DFT results

compound; space group; system; theory; remark; result
rhombohedral Co-Zn compound Co₃Zn; No. 166; (10-10) slab, slab thickness = 4.3 Å; PBEsol+DMFT; -; "largest lasting magnetic moment of any d shell in the paramagnetic regime 1.414 μB; largest instantaneous d-shell magnetic moment 1.778 μB; quasiparticle mass renormalization 3.050"
monoclinic HfSeTe; No. 6; selenium-site phosphorus (site 2 of 4), 1-in-8 replacement; DFT (r2SCAN); -; DOS near EF (about ±0.4 eV) 0.193 states/eV per atom
rhombohedral SrPbSe₂ (strontium lead selenide); No. 166; -; DFT (PBEsol); -; volume 29.3 A^3/atom
rhombohedral Ti-Mo compound TiMo₄; No. 166; (0001) slab, slab thickness = 18.1 Å; DFT (PBEsol); -; E_vac − EF 4.06 eV
tetragonal Ta-Fe-Cu compound Ta₄FeCu; No. 124; -; DFT (r2SCAN); -; "unit-cell parameter a 6.166 angstrom; c-axis lattice parameter 4.992 angstrom"
orthorhombic Ba-Zn-Al compound Ba₂ZnAl₂; No. 71; (010) slab, slab thickness = 6.8 Å; hybrid DFT (HSE06); doubtful: it includes the strain energy of another functional's geometry; surface energy per unit area 0.65 J/m2
tetragonal Ti-Pt-Pd-Au compound TiPtPdAu; No. 119; (100) slab, slab thickness = 7.9 Å; DFT (LDA); doubtful: it includes the strain energy of another functional's geometry; surface energy per unit area 2.41 J/m2
Mo2Ir5Pt; Amm2; neutral Pt-on-Ir antisite (site 3 of 3), 32-atom cell, from the pure elements; SCAN+rVV10; doubtful: it includes the strain energy of another functional's geometry; formation energy E_f 0.14 eV